Calculated properties

- Zr2Ti2Ru3N7 (space group R3m), -1.5% biaxial strain in the (0001) plane: r²SCAN out-of-plane strain ε⊥ for the (0001) orientation 1.785 %
- BaCaRh2O8 (space group C2): r²SCAN theoretical bandgap 0.17 eV